DFT-PBEsol gives Sr3Sn2O7 (Cmmm) an enthalpy of formation of -2.27 eV atom⁻¹.
optB88-vdW gives SnHgS2 (C2) an enthalpy of formation of -0.35 eV atom⁻¹.
hybrid DFT (HSE06) gives Mg2SiO4 (I-42d) (remark: doubtful: it includes the strain energy of another functional's geometry) an enthalpy of formation of -2.93 eV atom⁻¹. Experiment gives Mg2SiO4 (olivine, Pnma) a formation enthalpy of -2170.4 kJ/mol (298.15 K).
DFT-PBEsol predicts that Au3N (Pm-3m) has an enthalpy of formation of 0.84 eV atom⁻¹.